DFT results

formula; symmetry; case; theory; remark; result
CrVO4-type indium orthophosphate; -; Sn replacing In (Sn_{In}); HSE06; -; "ε(+/−) − Ev 3.62 eV; Ec − ε(+/−) 0.84 eV"
PdB2O4; #122; N replacing O (N_{O}), crystallographic site 16e, x/a = 0.07, y/b = 0.66, z/c = 0.25; r²SCAN with HSE06 band edges; -; "ε(+/0) − Ev 0.43 eV; Ec − ε(+/0) 2.49 eV; ε(0/−) − Ev 2.30 eV; Ec − ε(0/−) 0.62 eV"
beta-dibarium titanate; -; interstitial H (H_{i}); DD-RSH-CAM; -; "ε(+/−) − Ev 5.10 eV; Ec − ε(+/−) 2.20 eV"
KZn4P3; #166; native Zn interstitial (Zn_{i}); HSE06; further charges may be stable; "ε(2+/0) − Ev 0.76 eV; Ec − ε(2+/0) 0.44 eV"
Lu2Sn2O7; Fd-3m; Zr on Lu's site; r²SCAN with HSE06 band edges; -; "ε(+/0) − Ev 4.05 eV; Ec − ε(+/0) 0.37 eV; ε(0/−) − Ev 4.18 eV; Ec − ε(0/−) 0.24 eV"
PtOF2; #29; Cl replacing O (Cl_{O}); r²SCAN+rVV10 with HSE06 band edges; further charges may be stable; "ε(+/0) − Ev 1.57 eV; Ec − ε(+/0) 0.85 eV"
Ag2CdGeS4; #31; In replacing Cd (In_{Cd}); HSE06; further charges may be stable; "ε(+/0) − Ev 1.73 eV; Ec − ε(+/0) 0.03 eV"
B-tantalum(V) oxide; #15; interstitial Mo (Mo_{i}); r²SCAN with HSE06 band edges; -; "ε(+/0) − Ev 3.63 eV; Ec − ε(+/0) 1.07 eV"